With r²SCAN, we obtain for diffusion of interstitial Cd in Ta2AlC (P63/mmc) a local magnetic moment on Cd in the transition state of 0 μ_B, a relaxation volume at the saddle point of 17.2 Å^3, a closest Cd-Al contact in the saddle-point configuration of 2.41 angstrom and a closest Cd-Ta contact in the saddle-point configuration of 2.83 angstrom.

Calculations on gaseous La(NHMe)3 (name: tris(methylamido)lanthanum) with ωB97M-V without VV10//ωB97X-D3(BJ) (remark: not checked against measurements) yield an α_iso (static, electronic) of 17.2 Å^3.

Calculations on a Ru_Ga center in ordered Ga0.5Al0.5Sb (P-4m2) (atomically ordered alloy) with HSE yield a r_min(Ru–Sb), charge state q = -2 of 2.60 angstrom and a Ru off-site displacement, q = -2 of 0.01 angstrom.

With r²SCAN+rVV10 with HSE06 band edges + a hydrogenic model with r²SCAN's band mass, we obtain for a Na_i center in rhombohedral bismuth(III) selenide (R-3m) (remark: a lower state may be missing; spin-orbit coupling matters here, and is left out; this method missed its lab check) a (+/0) donor level above the valence band of 0.81 eV and a (+/0) donor level below the conduction band of 0.00 eV.

With PBEsol on rescaled r²SCAN geometries, we obtain for an unsupported (112) film with a thickness of 0.66 nm, made of niobium phosphide (I41md) (non-symmetric slab, 6 layers of atoms, niobium-terminated upper face decorated with ordered hydrogen adatoms at an areal density of 3.4 nm⁻²) (remark: this method missed its lab check on elements' work functions) a mean work function φ (upper and lower surfaces) of 4.32 eV.

Calculations on a single H trapped at an O vacancy in amorphous In–Sn–O with an In:Sn cation ratio of 1:1 (charge state q = +1, H with one Sn neighbor at 1.79 Å, In neighbors at 1.92 and 2.38 Å and the closest O 2.57 Å away) with r²SCAN (remark: a learned potential made the glass; this method's wavenumbers just missed their lab check) yield a top harmonic frequency among the H vibrations of 1762 cm⁻¹ and a Bader charge of the hydrogen atom of -0.45 e.

With r²SCAN+rVV10, we obtain for Te-doped 2H-WSe2 (P63/mmc) with 1% of Se sites substituted (3.2×10²⁰ cm⁻³) (bulk layered crystal, periodic neutral dopants, undoped r2SCAN+rVV10 lattice, site symmetry 3m) (remark: not checked against measurements) a mean bond distance between the tellurium atom and its first neighbours of 2.702 angstrom, a displacement of the Te atom from its ideal lattice site of 0.22 angstrom and a mean NN distance dNN of the replaced atom (undoped host) of 2.533 angstrom.

Calculations on a normal Al-O bond in the near-interface region of Al2O3 on As-terminated In0.5Ga0.5As(001) (1.0 Å into the amorphous Al2O3 from interface 1, the upper As-terminated (001) face of In0.5Ga0.5As against Al2O3, total charge 0, reaction: Al-O + NH3 → Al-NH2 + H-O) with HSE (remark: one path at one site in one model; the bonds that change differ from those named; an end point may not be fully relaxed; the products have a lower arrangement; not checked against measurements) yield a backward barrier of 0.38 eV and a reaction energy ΔEr (EFS − EIS) of 2.48 eV.

With r²SCAN+rVV10//rev-vdW-DF2, we obtain for MoOCl4* dissociation to MoCl4* + O* on CH3/Mo(321) with 7.2 CH3 species/nm² (supercell area of 1.11 nm²) (remark: the same calculation in rev-vdW-DF2 missed its lab check on clean surfaces' barriers; the barrier may be too high, as the path starts above the reactants' lowest state; the layer rearranges into a higher form than its reference, and a lower one may exist; the search may have missed a lower arrangement of the layer; the clean surface's value is doubtful) a TS energy shift, covered minus clean surface, gas-referenced of 5.10 eV.

Calculations on an H atom (of a hydroxyl; nearest O at 0.974 and 2.15 Å; its O has Ga at 1.94 Å (which has 4 O), Zn at 2.11 Å (4 O), Zn at 2.14 Å (4 O)) at interstitial H (charge +1; as a hydroxyl; nearest metals Ga at 2.4 Å, Zn at 2.5 Å, Zn at 2.6 Å, Ga at 2.8 Å and Ga at 3.1 Å) in amorphous gallium zinc oxide with an atomic Ga:Zn ratio of 2:1 with r²SCAN (remark: such values missed their lab check, which had only other elements; a learned potential made the glass) yield a C_Q(²H) of 0.274 MHz and a quadrupole asymmetry parameter η of 0.01.

Calculations on hydrogen interstitial defect in a-In-Ga-O, In/Ga = 2/1 (180-atom supercell, sample 3, EF at the CBM, referenced to ½H2) with DD-PBE0 (remark: a learned potential made the glass; the activation energy is too high, to judge by measurements) yield a formation energy of the most stable site plus percolation barrier for migration, charge +1 of 0.27 eV.

With r²SCAN+rVV10, we obtain for anatase-phase TiO2(001) slab, bare at the start, after O → 2 Cl replacement at 5.5 O sites per nm² (1.28 nm² supercell) (remark: a rebuilt layer, which a real surface needn't reach; from a provisional projection; the starting surface has a lower form) an ICOHP before modification, averaged over the intact back bonds between O and lifted surface Ti bound to 3 added Cl of -2.69 eV and a bond-averaged ICOHP after modification between a lifted surface Ti bound to 3 added Cl and the O neighbours to which it is still back-bonded of -6.24 eV.